Calculated properties

- rutile SnO2 (space group P42/mnm), -1.5% biaxial strain in the (100) plane: r²SCAN mh* (harmonic average over directions) 1.510 m0, E(ε) − E(0) 4.937 meV atom⁻¹, mean in-plane stress (negative in compression) -4.292 GPa
- Cs2CdTiO4 (space group I-4): HSE theoretical Eg (direct) 4.895 eV, G_Hill 12.72 GPa, Hill-averaged Young's modulus 34.97 GPa, elastic constant C11 90.30 GPa, elastic constant C12 25.29 GPa, elastic constant C13 42.41 GPa
- ordered Ca₂Zn₀.₅Cd₀.₅ (space group P4/nmm, #129): GGA-PBEsol electronic density of states near the Fermi level (within about 0.4 eV) 0.807 states/eV per atom
- ordered Mg₀.₄Hg₀.₆Se (space group I4̄m2, #119): HSE theoretical bandgap 1.10 eV
- intermetallic Ti₂Cr (space group I4/mmm, #139), ε_biax = +3% in the (001) plane: LDA volume 14.4 Å³ per atom
- C₇H₆N₂ (space group P2₁, #4): HSE06+D3 theoretical bandgap 4.36 eV
- ordered In₁.₂₅Al₀.₇₅NAs (space group R3m, #160): GGA-PBEsol E_f -0.09 eV atom⁻¹
- β-chromium phosphate, antiferromagnetic order between adjacent (110) planes: GGA-PBEsol volumetric mass density 3.975 g/cm3, ⟨dNN⟩ 1.607 angstrom